Calculated properties

At the r2SCAN+rVV10 level, glassy Al<sub>2</sub>O<sub>3</sub>-doped La<sub>2</sub>O<sub>3</sub> (19 mol% Al<sub>2</sub>O<sub>3</sub>) (remark: a learned potential made the glass; this method failed its lab check; its conductivities tend to be low) shows an Allen-Feldman thermal conductivity at 300 K of 0.726 W/(m K) and an α(300 K) of 0.345 mm²/s. At the r2SCAN+rVV10 level, amorphous Si77Al23 oxide (remark: a learned potential made the glass; the cells have voids; this method failed its lab check; its conductivities tend to be low) shows an Allen-Feldman thermal conductivity at 300 K of 0.939 W/(m K) and an α(300 K) of 0.535 mm²/s. At the r2SCAN+rVV10 level, glassy Si<sub>0.69</sub>La<sub>0.21</sub>Al<sub>0.1</sub>O<sub>0.74</sub>N<sub>0.74</sub> (remark: a learned potential made the glass; this method failed its lab check; its conductivities tend to be low) shows an Allen-Feldman thermal conductivity at 300 K of 0.866 W/(m K) and an α(300 K) of 0.433 mm²/s. At the r2SCAN+rVV10 level, glassy Ta<sub>2</sub>O<sub>5</sub>-Y<sub>2</sub>O<sub>3</sub>-ZrO<sub>2</sub> (molar ratio 75.5:13.2:11.3) (remark: a learned potential made the glass; this method failed its lab check; its conductivities tend to be low) shows an Allen-Feldman thermal conductivity at 300 K of 0.673 W/(m K) and an α(300 K) of 0.305 mm²/s. At the r2SCAN+rVV10 level, glassy Te<sub>50</sub>Ge<sub>44</sub>As<sub>6</sub> (remark: a learned potential made the glass; this method failed its lab check; its conductivities tend to be low) shows an Allen-Feldman thermal conductivity at 300 K of 0.166 W/(m K) and an α(300 K) of 0.126 mm²/s. At the r2SCAN+rVV10 level, glassy Se<sub>81</sub>Ge<sub>9</sub>As<sub>5</sub>Sb<sub>5</sub> (remark: a learned potential made the glass; this method failed its lab check; its conductivities tend to be low) shows an Allen-Feldman thermal conductivity at 300 K of 0.132 W/(m K) and an α(300 K) of 0.103 mm²/s. At the r2SCAN+rVV10 level, glassy Se<sub>25</sub>Si<sub>25</sub>Te<sub>50</sub> (remark: a learned potential made the glass; this method failed its lab check; its conductivities tend to be low) shows an Allen-Feldman thermal conductivity at 300 K of 0.118 W/(m K) and an α(300 K) of 0.106 mm²/s. According to r2SCAN+rVV10, amorphous Al73Hf20Y7 oxide (remark: a learned potential made the glass; this method failed its lab check; its conductivities tend to be low) has an Allen-Feldman thermal conductivity at 300 K of 1.06 W/(m K) and an α(300 K) of 0.429 mm²/s. At the r2SCAN+rVV10 level, glassy Hf<sub>0.8</sub>Al<sub>0.11</sub>Zr<sub>0.09</sub>O<sub>1.44</sub>N<sub>0.34</sub> (remark: a learned potential made the glass; this method failed its lab check; its conductivities tend to be low) shows an Allen-Feldman thermal conductivity at 300 K of 0.818 W/(m K) and an α(300 K) of 0.328 mm²/s. At the r2SCAN+rVV10 level, glassy Ta<sub>2</sub>O<sub>5</sub>-Y<sub>2</sub>O<sub>3</sub> (molar ratio 71:29) (remark: a learned potential made the glass; this method failed its lab check; its conductivities tend to be low) shows an Allen-Feldman thermal conductivity at 300 K of 0.706 W/(m K) and an α(300 K) of 0.312 mm²/s. According to r2SCAN+rVV10, glassy Ge<sub>33</sub>S<sub>30</sub>Se<sub>29</sub>Si<sub>8</sub> (remark: a learned potential made the glass; this method failed its lab check; its conductivities tend to be low) has an Allen-Feldman thermal conductivity at 300 K of 0.193 W/(m K) and an α(300 K) of 0.137 mm²/s. According to r2SCAN+rVV10, glassy C<sub>85</sub>B<sub>15</sub> (ρ = 3.274 g/cm³) (remark: a learned potential made the glass; the glass is under strong stress; this method failed its lab check; its conductivities tend to be low) has an Allen-Feldman thermal conductivity at 300 K of 2.37 W/(m K) and an α(300 K) of 1.08 mm²/s. At the r2SCAN+rVV10 level, glassy SiO<sub>2</sub>-BaO (molar ratio 60:40) (remark: a learned potential made the glass; this method failed its lab check; its conductivities tend to be low) shows an Allen-Feldman thermal conductivity at 300 K of 0.513 W/(m K) and an α(300 K) of 0.289 mm²/s. According to r2SCAN+rVV10, glassy TiO<sub>2</sub>-HfO<sub>2</sub> (35 mol% HfO<sub>2</sub>, balance TiO<sub>2</sub>) (remark: a learned potential made the glass; this method failed its lab check; its conductivities tend to be low) has an Allen-Feldman thermal conductivity at 300 K of 0.991 W/(m K) and an α(300 K) of 0.377 mm²/s. At the r2SCAN+rVV10 level, glassy Ge<sub>50</sub>S<sub>30</sub>Si<sub>20</sub> (remark: a learned potential made the glass; this method failed its lab check; its conductivities tend to be low) shows an Allen-Feldman thermal conductivity at 300 K of 0.310 W/(m K) and an α(300 K) of 0.193 mm²/s. According to r2SCAN+rVV10, glassy Te<sub>35</sub>S<sub>33</sub>Ge<sub>32</sub> (remark: a learned potential made the glass; this method failed its lab check; its conductivities tend to be low) has an Allen-Feldman thermal conductivity at 300 K of 0.142 W/(m K) and an α(300 K) of 0.112 mm²/s. According to r2SCAN+rVV10, glassy La<sub>2</sub>O<sub>3</sub>-HfO<sub>2</sub> (molar ratio 85.2:14.8) (remark: a learned potential made the glass; this method failed its lab check; its conductivities tend to be low) has an Allen-Feldman thermal conductivity at 300 K of 0.737 W/(m K) and an α(300 K) of 0.349 mm²/s. At the r2SCAN+rVV10 level, glassy Se<sub>55</sub>Te<sub>32</sub>Ga<sub>13</sub> (remark: a learned potential made the glass; this method failed its lab check; its conductivities tend to be low) shows an Allen-Feldman thermal conductivity at 300 K of 0.137 W/(m K) and an α(300 K) of 0.107 mm²/s. At the r2SCAN+rVV10 level, glassy Se<sub>89</sub>Sb<sub>11</sub> (remark: a learned potential made the glass; this method failed its lab check; its conductivities tend to be low) shows an Allen-Feldman thermal conductivity at 300 K of 0.130 W/(m K) and an α(300 K) of 0.101 mm²/s. At the r2SCAN+rVV10 level, glassy Si<sub>0.92</sub>H<sub>0.08</sub> (ρ = 2.414 g/cm³) (remark: a learned potential made the glass; this method failed its lab check; its conductivities tend to be low) shows an Allen-Feldman thermal conductivity at 300 K of 0.740 W/(m K) and an α(300 K) of 0.415 mm²/s. According to r2SCAN+rVV10, glassy ZnO-In<sub>2</sub>O<sub>3</sub>-Ga<sub>2</sub>O<sub>3</sub> (24 mol% In<sub>2</sub>O<sub>3</sub> and 13 mol% Ga<sub>2</sub>O<sub>3</sub>, balance ZnO) (remark: a learned potential made the glass; this method failed its lab check; its conductivities tend to be low) has an Allen-Feldman thermal conductivity at 300 K of 0.769 W/(m K) and an α(300 K) of 0.294 mm²/s. At the r2SCAN+rVV10 level, glassy Sb<sub>49</sub>Te<sub>32</sub>Ge<sub>19</sub> (remark: a learned potential made the glass; this method failed its lab check; its conductivities tend to be low) shows an Allen-Feldman thermal conductivity at 300 K of 0.165 W/(m K) and an α(300 K) of 0.131 mm²/s. At the r2SCAN+rVV10 level, glassy Al<sub>2</sub>O<sub>3</sub>-Ta<sub>2</sub>O<sub>5</sub> (molar ratio 95:5) (remark: a learned potential made the glass; this method failed its lab check; its conductivities tend to be low) shows an Allen-Feldman thermal conductivity at 300 K of 1.40 W/(m K) and an α(300 K) of 0.572 mm²/s. At the r2SCAN+rVV10 level, glassy SiO<sub>2</sub>-MgO-TiO<sub>2</sub> (molar ratio 56:39:5) (remark: a learned potential made the glass; this method failed its lab check; its conductivities tend to be low) shows an Allen-Feldman thermal conductivity at 300 K of 1.05 W/(m K) and an α(300 K) of 0.486 mm²/s.